When Hf3Se [#82] is calculated with MVS, the DOS within ~0.4 eV of EF is 0.532 states/eV per atom. When C at the N position (site 2 of 7) in Cr2Ti3Hf2N7 [#160] (14.3% C substitution) is calculated with v2-sregTM, the DOS within ~0.4 eV of EF is 0.342 states/eV per atom, the degree of spin polarisation around EF is 2.55 %, the total spin moment per cell is 4.671 μB and the maximum spin magnetic moment on a single atom is 2.410 μB. When a neutral Al vacancy (site 3 of 3) in Sr2MgAg3Al4 [P-4m2] (30-atom cell) is calculated with DFT (r2SCAN), the DOS within ~0.4 eV of EF is 0.483 states/eV per atom. We ran DFT-PBEsol on Zr at the Y position (next to 2 Al and 6 Zn) in Y4Zn3Al [#47] (1/16 substitution) and found that its DOS within ~0.4 eV of EF is 0.787 states/eV per atom. When Cd at the Au position (4-fold site) in BaAu2GaAl [#67] (1/12 substitution) is calculated with DFT (LDA), the DOS within ~0.4 eV of EF is 0.552 states/eV per atom. When P at the C position in CV2 [#164] (1/9 substitution) is calculated with hybrid DFT (HSE06), the DOS within ~0.4 eV of EF is 0.390 states/eV per atom. When Sn at the In position (7-fold site) in Sr3Au2In7 [#12] (1/21 substitution) is calculated with WC, the DOS within ~0.4 eV of EF is 0.408 states/eV per atom. When Ge at the In position in Nb2Ir2In [#127] (1/6 substitution) is calculated with DFT-PBEsol, the DOS within ~0.4 eV of EF is 0.515 states/eV per atom.